Compound; Symmetry; Case; Functional; Remark; Result
Nb3CN2; Pmmn; -; DFT (PBE); -; formation energy -0.9 eV/atom
Ca2SnZrO6; Fm-3m; at 5 GPa; rigid-ion Morse (force field); without LO-TO splitting; highest zone-center phonon 1038 cm-1